[r2SCAN+rVV10] a-HfO2 with an OH site density of 6.7 sites/nm², reaction SiH3(nBu) → SiH2(nBu)* + H* (with one of the surface's OH pulled off it and onto the Si in the product's settled form, so that the unit has no bond to the surface; SiH3(nBu) = butylsilane), lateral cell area: 1.19 nm² (remark: one patch of a glass that a learned potential made): Si-O distance at the transition state (a bond that the reaction forms) = 1.73 Å, H-Hf distance at the transition state (a bond that the reaction forms) = 1.95 Å, Si-H distance at the transition state (a bond that the reaction breaks) = 2.33 Å, lower bound on the transition state's imaginary frequency = 98 cm-1